Computed values

compound & space group & system & functional & specific surface energy [J/m^2] \\
\hline
barium gallium aluminum telluride BaGaAlTe4 & #125 & (210) face, terminated by BaTe (out of BaGaAlTe2) over Te, GaAlTe (out of BaGaAlTe2) and Te & r2SCAN+rVV10 & 0.45 \\
(210)-oriented BCaO4Sc surface & #62 & terminated by 3 O over OB & DFT-r2SCAN & 0.77 \\
(01-12)-oriented Al6C3N2 surface & #166 & terminated by N over 2 Al & DFT-r2SCAN & 1.87 \\
(110)-oriented ordered Hf0.125Ti0.875N surface & #225 & terminated by half a plane of Ti4N4 over HfTi3N4 & DFT-r2SCAN & 2.95 \\
(010)-oriented Ag5F2S4V surface & #38 & terminated by Ag2F over S & DFT-r2SCAN & 0.24 \\
NiPt8 & I4/mmm & (301) surface, ending in NiPt8 over NiPt8 & DFT-r2SCAN & 1.71 \\
(22-1)-oriented AgC2O6Y surface & #15 & terminated by O over O and 2 O & DFT-r2SCAN & 0.51 \\
copper zinc fluoride CuZnF4 & #15 & (101) face, terminated by 2 F over CuZn & DFT-r2SCAN & 0.59 \\